Simulation summary

We ran HSE06 on r²SCAN geometries on an O atom (bonded to 1 In, 1 Ga and 2 Zn; to 1 In and 3 Zn without the defect; 3.86 Å from the defect) at an O vacancy (charge +2; the missing O was bonded to 2 In, 1 Ga and 1 Zn; nearest metals Ga at 2.1 Å, In at 2.4 Å, Zn at 2.6 Å, In at 2.8 Å and Zn at 3.2 Å) in amorphous form of InGaZnO₄ (remark: such values missed their lab check; a learned potential made the glass; includes a lasting rearrangement of the glass) and found that its oxygen-17 quadrupolar coupling C_Q is 1.60 MHz.
We ran r²SCAN with semicore states on an O atom (bonded to 3 In and 1 Ga at 1.88 to 2.28 Å) in amorphous oxide with a metal composition of In:Ga:Zn = 3:1:2 (defect-free, melt-quenched sample 1) (remark: such values missed their lab check; a learned potential made the glass) and found that its oxygen-17 quadrupolar coupling C_Q is -2.95 MHz.